According to r2SCAN meta-GGA, a Cr dopant on an Al site (CrAl) in monoclinic Al₇BN₈ (No. 8) (an ordered alloy, on the 4b site with 4 N neighbours at a mean 1.90 Å) has a local moment on the Cr atom (charge +1, in its PAW sphere) of 1.80 μB, a local moment on the Cr atom (charge 0, in its PAW sphere) of 2.55 μB and a local moment on the Cr atom (charge -1, in its PAW sphere) of 2.99 μB.